Simulation summary

- solid Ni(C6H14NO)2 (C6H14NO has SMILES CN(C)C(C)(C)C[O-]), molecular crystal, space group Pbca, Z = 4: PBE0-D4//rev-vdW-DF2 (remark: the same calculation in rev-vdW-DF2 missed its lab check on differences between like compounds; melting and decomposition are ignored; this method overstates metal-organics' vapor pressures, on average over tenfold) log10(p_vap/Pa) at 25 °C -1.9, log10(p_vap/Pa) at 125 °C 2.7, log10(p_vap/Pa) at 175 °C 4.2, log10(p_vap/Pa) at 225 °C 5.4, sublimation point at 1 Torr 382 K
- solid C13H36Si4 (SMILES C[Si](C)(C)C([Si](C)(C)C)([Si](C)(C)C)[Si](C)(C)C), molecular crystal, space group P213, 4 formula units per primitive cell: r²SCAN+rVV10//rev-vdW-DF2 (remark: the same calculation in rev-vdW-DF2 missed its lab check on differences between like compounds; melting and decomposition are ignored) log10(p_vap/Pa) at 25 °C -2.6, log10(p_vap/Pa) at 75 °C 0.0, log10(p_vap/Pa) at 125 °C 1.9, log10(p_vap/Pa) at 175 °C 3.4, sublimation point at 1 Torr 404 K
- solid W(acac)(OMe)3O, crystalline molecular solid, P21/c symmetry, primitive-cell Z = 4: r²SCAN-D4//rev-vdW-DF2 (remark: the same calculation in rev-vdW-DF2 missed its lab check on differences between like compounds; melting and decomposition are ignored; this method overstates metal-organics' vapor pressures, on average over tenfold) log10(p_vap/Pa) at 25 °C -2.5, log10(p_vap/Pa) at 75 °C 0.4, log10(p_vap/Pa) at 125 °C 2.6, log10(p_vap/Pa) at 175 °C 4.2, sublimation point at 1 Torr 387 K
- PbBr₂(s), chain structure, space group Pnma, 4 formula units per primitive cell: r²SCAN+rVV10//rev-vdW-DF2 (remark: the same calculation in rev-vdW-DF2 missed its lab check on differences between like compounds; melting and decomposition are ignored; the crystal's vibrations may need more k-points) log10(p_vap/Pa) at 25 °C -17.8, log10(p_vap/Pa) at 425 °C 0.5, log10(p_vap/Pa) at 475 °C 1.4, log10(p_vap/Pa) at 525 °C 2.1, sublimation point at 1 Torr 798 K
- solid Ti(C7H7)(C5H4Me) (C7H7 has SMILES C1=CC=C[CH-]C=C1), P21/c molecular solid, 4 f.u. in each primitive cell, hypothetical packing borrowed from the analogous zirconium compound: r²SCAN+rVV10//rev-vdW-DF2 (remark: the same calculation in rev-vdW-DF2 missed its lab check on differences between like compounds; melting and decomposition are ignored; a very soft mode may overstate the entropy and pressure) log10(p_vap/Pa) at 25 °C -2.3, log10(p_vap/Pa) at 50 °C -1.0, log10(p_vap/Pa) at 100 °C 1.2, log10(p_vap/Pa) at 150 °C 2.9, sublimation point at 1 Torr 399 K
- solid CdI2, layered structure, space group P-3m1, 1 formula unit per primitive cell: rev-vdW-DF2 (remark: this method missed its lab check on differences between like compounds; melting and decomposition are ignored; this functional's sublimation energies depend on the pseudopotentials) log10(p_vap/Pa) at 25 °C -9.8, log10(p_vap/Pa) at 300 °C 1.3, log10(p_vap/Pa) at 350 °C 2.3, log10(p_vap/Pa) at 400 °C 3.1, sublimation point at 1 Torr 616 K
- solid W(C5H12N2S)(CO)5 (C5H12N2S has SMILES CN(C)C(=S)N(C)C), molecular crystal, space group P21/c, 4 formula units per primitive cell: r²SCAN+rVV10//rev-vdW-DF2 (remark: the same calculation in rev-vdW-DF2 missed its lab check on differences between like compounds; melting and decomposition are ignored) log10(p_vap/Pa) at 25 °C -5.8, log10(p_vap/Pa) at 100 °C -1.0, log10(p_vap/Pa) at 150 °C 1.3, log10(p_vap/Pa) at 200 °C 3.1, sublimation point at 1 Torr 445 K
- solid Ga(C7H9N)Cl3 (C7H9N has SMILES Cc1cncc(C)c1), crystalline molecular solid, P1̄ symmetry, primitive-cell Z = 2: rev-vdW-DF2 (remark: this method missed its lab check on differences between like compounds; melting and decomposition are ignored; this method overstates metal-organics' vapor pressures, on average over tenfold; a very soft mode may overstate the entropy and pressure; this functional's sublimation energies depend on the pseudopotentials) log10(p_vap/Pa) at 25 °C -3.6, log10(p_vap/Pa) at 100 °C 0.5, log10(p_vap/Pa) at 150 °C 2.4, log10(p_vap/Pa) at 200 °C 3.8, sublimation point at 1 Torr 416 K